{"formula": "Zn3AsCl2I", "sg": "Pm", "xc": "r2SCAN", "⟨d⟩ from the As site to its 4 NNs [Å]": 2.364}
{"formula": "Zn3AsI3", "sg": "Pm", "xc": "r2SCAN", "⟨d⟩ from the As site to its 4 NNs [Å]": 2.385}
{"formula": "SbAsV2O8", "sg": "P2", "xc": "HSE06", "⟨d⟩ from the As site to its 4 NNs [Å]": 1.942}
{"formula": "GaAlAs2", "sg": "P2_1/m", "xc": "r2SCAN", "⟨d⟩ from the As site to its 4 NNs [Å]": 2.469}
{"formula": "AsNO", "sg": "Cc", "xc": "HSE06", "⟨d⟩ from the As site to its 4 NNs [Å]": 1.735}
{"formula": "In3AlNAs3", "sg": "Cm", "xc": "PBEsol", "⟨d⟩ from the As site to its 4 NNs [Å]": 2.576}
{"formula": "TaAsO", "sg": "P21/c", "xc": "r2SCAN", "⟨d⟩ from the As site to its 4 NNs [Å]": 2.691}
{"formula": "In2Al2N3As", "sg": "C2", "xc": "r2SCAN", "⟨d⟩ from the As site to its 4 NNs [Å]": 2.430}
{"formula": "Sn3AsO4F3", "sg": "R3", "xc": "r2SCAN", "remark": "doubtful: two programs disagree under PBEsol", "⟨d⟩ from the As site to its 4 NNs [Å]": 1.691}
{"formula": "In3AlN3As", "sg": "Cm", "xc": "r2SCAN", "⟨d⟩ from the As site to its 4 NNs [Å]": 2.487}
{"formula": "Al4N3As", "sg": "Cm", "xc": "r2SCAN", "⟨d⟩ from the As site to its 4 NNs [Å]": 2.261}
{"formula": "Zn2As2O7", "sg": "C2/c", "xc": "r2SCAN", "remark": "doubtful: two programs disagree under PBEsol", "⟨d⟩ from the As site to its 4 NNs [Å]": 1.691}
{"formula": "GaAl3As4", "sg": "Pm", "xc": "PBEsol", "⟨d⟩ from the As site to its 4 NNs [Å]": 2.458}
{"formula": "InGa3As3Sb", "sg": "Pm", "xc": "r2SCAN", "⟨d⟩ from the As site to its 4 NNs [Å]": 2.533}
{"formula": "GaAl2N2As", "sg": "Cm", "xc": "r2SCAN", "⟨d⟩ from the As site to its 4 NNs [Å]": 2.372}
{"formula": "GaAsO4", "sg": "I-4", "xc": "PBEsol", "remark": "doubtful", "⟨d⟩ from the As site to its 4 NNs [Å]": 1.707}